Calculated properties

Within DFT (PBEsol), Al₂TeSe₄ [I4/m] (-1% uniaxial strain along [110]) is found to have a lowest optical-branch frequency at the BZ center (negative for an imaginary mode) of 92.59 cm^-1, a relative permittivity εr (electronic contribution, averaged over directions) of 9.691 and a n∞ (orientational average) of 3.113. GeSb₂Te₄ [R3m] (+2.25% shear strain between [1-100] and [0001]) was studied in DFT-LDA, where its lowest optical-branch frequency at the BZ center (negative for an imaginary mode) equals 38.31 cm^-1. Within PET-OMat-S (machine-learned potential), HfAu6Ga [P4/mmm] (remark: doubtful: it relaxed to a cell whose proportions differ from the given one's by over 8%) is found to have a lowest optical-branch frequency at the BZ center (negative for an imaginary mode) of -36.12 cm^-1. SrHN [Cmcm] was studied in PET-MAD-S 1.6 (machine-learned potential), where its lowest optical-branch frequency at the BZ center (negative for an imaginary mode) equals 112.2 cm^-1. cubic SrF2 [Fm-3m] (+1.5% shear strain between [001] and [110]) was studied in DFT (PBEsol), where its lowest optical-branch frequency at the BZ center (negative for an imaginary mode) equals 210.1 cm^-1, its lattice thermal conductivity (κxx + κyy + κzz)/3 at 300 K equals 7.904 W/mK and its isotopically pure lattice thermal conductivity κ_pure at 300 K, averaged over x, y and z equals 7.915 W/mK. As measured, SrF2 (Fm-3m) has a thermal conductivity of 8 W/(m K) (undoped). BiSeI [C2/m] (on the lattice of BiSI) was studied in HSE06+D3(BJ), where its lowest optical-branch frequency at the BZ center (negative for an imaginary mode) equals 41.87 cm^-1. Within HSE06 hybrid DFT, Lu₆Al₂O [Fm-3m] is found to have a lowest optical-branch frequency at the BZ center (negative for an imaginary mode) of 35.24 cm^-1. CS2 [Cmce] (at 1.5 GPa) was studied in HSE06+D3, where its lowest optical-branch frequency at the BZ center (negative for an imaginary mode) equals 40.17 cm^-1.